{"compound": "diamond cubic elemental silicon", "system": "N in an interstitial position, charge +1, C2v symmetry, local vibrational mode: the highest of 2, mainly a stretch of Si-N", "method": "HSE06 at r2SCAN's lattice", "harmonic wavenumber (64-site cell, one k-point) [cm-1]": 898}
{"compound": "alpha-quartz silicon(IV) oxide", "system": "C dopant on an O site next to an Al dopant on a Si site, charge +1, C1 symmetry, local vibrational mode: the only one, mainly a stretch of O-C", "method": "PBEsol at r2SCAN's lattice", "remark": "its lab check passed, but had no case like this", "harmonic wavenumber [cm-1]": 1450}
{"compound": "β-Si₃N₄(0001) surface terminated with 6.0 NH₂ and 6.0 NH per nm²", "system": "band of the symmetric N-H stretch of weakly hydrogen-bonded NH2 bonded to Si (4 modes per cell) at the reacting site before the step N-H* + Hf(MeCp)2Me(OMe) → N-Hf(MeCp)2(OMe)* + CH4, supercell cross-section 1.5 nm²", "method": "DFT-PBEsol", "remark": "such values missed their lab check in r2SCAN+rVV10", "harmonic wavenumber (intensity-weighted mean) [cm-1]": 3367}
{"compound": "HfZrO4", "space_group": "Pc", "system": "interstitial H, polar orthorhombic phase, Hf and Zr in alternate (001) planes, charge -1, C1 symmetry, local vibrational mode: the highest of 3", "method": "RPBE at r2SCAN's lattice", "harmonic wavenumber (96-site cell, one k-point) [cm-1]": 1550}